Calculated properties

Formula & Space group & Functional & Average hole effective mass [m_0] \\
\hline
TiSn$_{2}$O$_{4}$ & P4$_{2}$/mbc & r2SCAN+rVV10, averaged at 300 K & 1.14 \\
ScAlCO & P6$_{3}$mc & r2SCAN, without spin-orbit coupling, averaged at 300 K, over all directions & 0.91 \\
InGeSe & R$\bar{3}$m & r2SCAN+rVV10, without spin-orbit coupling, averaged at 300 K, over all directions & 0.20 \\
MgHfN$_{2}$ & I4$_{1}$/amd & r2SCAN, without spin-orbit coupling, averaged at 300 K, over all directions & 0.64 \\
Cd2Sn3O8 & P4332 & r2SCAN, without spin-orbit coupling, averaged at 300 K, over all directions & 7.01 \\
Ca3PN & Pm-3m & r2SCAN+rVV10, averaged at 300 K & 0.44 \\
cubic MgSiO$_{3}$ perovskite & - & r2SCAN, averaged at 300 K, over all directions & 1.44 \\
In$_{7}$Te$_{10}$ & R32 & r2SCAN+rVV10, averaged at 300 K & 2.74 \\
low-temperature GeS$_{2}$ & Fdd2 & r2SCAN+rVV10, averaged at 300 K & 7.82 \\
SrGa2As2 & P2/m & r2SCAN, averaged at 300 K, over all directions & 0.39 \\
HfSn2O4 & P42/mbc & r2SCAN+rVV10, averaged at 300 K & 2.21 \\
K$_{2}$TiHF$_{7}$ & P2$_{1}$/m & r2SCAN+U+rVV10, without spin-orbit coupling, averaged at 300 K, over all directions & 18.49 \\
RaIn$_{2}$P$_{2}$ & P6$_{3}$/mmc & r2SCAN+rVV10, without spin-orbit coupling, averaged at 300 K, over all directions & 0.121 \\
Sr(OH)I & Pnma & r2SCAN, averaged at 300 K, over all directions & 1.12 \\
CaSc2Se4 & Fd-3m & r2SCAN, without spin-orbit coupling, averaged at 300 K, over all directions & 2.09 \\
Bi$_{2}$Ge$_{2}$S$_{5}$ & P$\bar{3}$m1 & r2SCAN+rVV10, averaged at 300 K & 0.49 \\